DFT results

r2SCAN with spin-orbit coupling gives InTa2S4 (Cm) a mean spin splitting at the Fermi level in r2SCAN of 148 meV. r2SCAN with spin-orbit coupling gives Bi₃Ni₂Hf₂ (R3m, no. 160) a mean spin splitting at the Fermi level in r2SCAN of 119 meV. r2SCAN with spin-orbit coupling predicts that AuPt₂BaGe (P4mm, no. 99) has a mean spin splitting at the Fermi level in r2SCAN of 127 meV. r2SCAN with spin-orbit coupling predicts that NbMoTe2Se2 (P-6m2) has a mean spin splitting at the Fermi level in r2SCAN of 79 meV. r2SCAN with spin-orbit coupling predicts that IrLaGe₃ (I4mm, no. 107) has a mean spin splitting at the Fermi level in r2SCAN of 133 meV. r2SCAN with spin-orbit coupling gives BiHgSr (P6₃mc, no. 186) a mean spin splitting at the Fermi level in r2SCAN of 144 meV. r2SCAN with spin-orbit coupling predicts that Pb₂Ag₃Li₃ (R3m, no. 160) has a mean spin splitting at the Fermi level in r2SCAN of 98 meV. r2SCAN with spin-orbit coupling gives SnIrLi₂ (F4̄3m, no. 216) a mean spin splitting at the Fermi level in r2SCAN of 176 meV.